Simulation summary

| Formula | Case | Theory | Remark | Etch product desorption energy [eV] |
|---|---|---|---|---|
| fluorinated m-ZrO2(-111) with 18.0 F/nm² | reaction Zr(hfac)* + 3 F* → Zr vacancy + ZrF3(hfac)(g) at a top Zr atom (originally bonded to 6 F; already out on the surface, 6.4 Å from its lattice site), rebuilt surface, 1.33 nm² simulation cell | r2SCAN+rVV10 | not checked against measurements; the surface has many rebuilt forms, and lower ones may exist; the surface is metastable, as it has a lower form | 3.03 |
| amorphous ZrF4 model | reaction Zr(NH3)2* + 4 F* → Zr vacancy + ZrF4(NH3)2(g) at a top Zr atom (originally bonded to 6 F), periodic surface cell, 1.39 nm² in area | RPBE//r2SCAN+rVV10 | not checked against measurements; one site of one small amorphous model | 1.64 |
| LaF3(0001) | reaction La(CH3CN)2* + 3 F* → La vacancy + LaF3(CH3CN)2(g) at a top La atom (originally bonded to 9 F), 1.33 nm² cell | r2SCAN+rVV10 | not checked against measurements; a state may be metastable | 5.45 |
| β-ZrF4(100) surface | reaction Zr(CH3CN)2* + 4 F* → Zr vacancy + ZrF4(CH3CN)2(g) at a top Zr atom (originally bonded to 6 F), periodic surface cell, 1.54 nm² in area | ωB97M-V//r2SCAN+rVV10 | not checked against measurements | 4.79 |
| fluorinated β-phase Ga2O3(010) with 11.6 F per square nanometre | reaction Ga(dmae)3* → Ga vacancy + Ga(dmae)3(g) (dmae = 2-dimethylaminoethoxide) at a top Ga atom (originally bonded to 3 F and 2 O), periodic surface cell, 1.37 nm² in area | rev-vdW-DF2//r2SCAN+rVV10 | not checked against measurements; a state may be metastable; crowded by its periodic images; the surface is metastable, as it has a lower form | 5.56 |
| amorphous AlF3 model | reaction Al(CO)2* + 3 F* → Al vacancy + AlF3(CO)2(g) at a top Al atom (originally bonded to 5 F), periodic surface cell, 1.39 nm² in area | r2SCAN+rVV10 | not checked against measurements; a state may be metastable; one site of one small amorphous model | 3.25 |